Calculated properties

At the r2SCAN+rVV10 level, Hg(NH2)Cl (Pmma) (at 300 K) shows a median mean free path Λ of thermal energy carriers of 9.0 nm, a median velocity of the phonons responsible for heat conduction of 1.9 km/s and a median τ of heat-carrying phonons of 4.7 ps.
According to DFT-r2SCAN, langasite-type Ba3Ga2Ge4O14 (at 600 K) has a median mean free path Λ of thermal energy carriers of 28 nm, a median velocity of the phonons responsible for heat conduction of 2.8 km/s and a median τ of heat-carrying phonons of 6.9 ps.